Q: What does DFT (r2SCAN) give for a (11-20) slab of CdZn₃Te₄ [R3m] (film thickness 8.7 Å)?
A: The E_vac − E_VBM is 5.5 eV.

Q: What does DFT (r2SCAN) give for a (101) slab of Rb₂TeO₂F₄ [I4/m] (film thickness 10.2 Å)?
A: The EA is 2.5 eV.

Q: What does TPSS give for a (100) slab of GaAlN₂ [Pca2₁] (film thickness 13.6 Å)?
A: The theoretical E_g (direct) is 2.384 eV.

Task: estimate the DFT (r2SCAN) result for TaNi₃Pd₃Al [Fmm2].
Answer: E_form -0.4 eV atom⁻¹

Task: estimate the HISS result for a neutral V_Cu center (14-fold site) in Pd₅Cu₅B₂ [F-43m] (24-site supercell).
Answer: N(E) within ~0.4 eV of E_F 0.247 states/eV per atom

Task: estimate the DFT (LDA) result for a (010) slab of TlInF₃ [C2/m] (film thickness 8.7 Å).
Answer: E_vac − E_VBM 5.8 eV

Q: What does DFT-PBEsol give for a neutral V_Mn center (site 3 of 4) in Mn₇InN₂ [P4/mmm] (vs. pure elements, 40 atoms/cell) (remark: doubtful)?
A: The ΔE_f is 2.2 eV.

Q: What does HISS give for a (010) slab of ZrSnO₄ [C2/c] (film thickness 10.6 Å)?
A: The theoretical E_g (direct) is 5.894 eV.

Q: What does rVV10 give for F substituting for Cl (site 2 of 3) in La2H2Cl3I [P3m1] (1 in 12)?
A: The substitution energy E_sub is -1.6 eV.

Task: estimate the hybrid DFT (HSE06) result for the (100) surface of CaMgZn2Al [I-4m2] (12.6 Å film).
Answer: theoretical E_g 0.0 eV

Q: What does DFT (r2SCAN) give for Ag substituting for Mg in MgPt5P [P4/mmm] (1 in 4)?
A: The lattice parameter a is 3.910 Å, the unit-cell edge length c is 7.003 Å, the average distance from the impurity site to the 12 nearest atoms is 2.829 Å and the lattice volume change on a per-atom basis is 0.646 %.

Q: What does DFT (r2SCAN) give for Hf₂Zr₄GaSb₂ [Amm2]?
A: The Zr–neighbour distance averaged over the 11 closest atoms is 3.168 Å.

Task: estimate the MVS result for a (110) slab of FeCo₂Pt [P4mm] (film thickness 7.4 Å).
Answer: electron work function 4.7 eV

Task: estimate the DFT-PBEsol result for a P_S center (site 2 of 4) in Mg₂Cd₃S₄Se [Imm2] (site fraction 1/20).
Answer: substitution energy E_sub 2.6 eV

Task: estimate the PET-OMat-S (machine-learned potential) result for Sn₉Ge₃Si₈ [C2].
Answer: E_form 0.1 eV atom⁻¹

Q: What does PET-OMat-S (machine-learned potential) give for MnFe₂CoNi₂ [P4mm]?
A: The elastic stiffness constant C44 is 133.0 GPa, the Hill-averaged Poisson ratio is 0.218, the polycrystalline longitudinal sound velocity is 5.478 km s⁻¹, the shear sound speed (polycrystalline) is 3.288 km s⁻¹ and the Debye temperature from elastic constants is 486.9 K.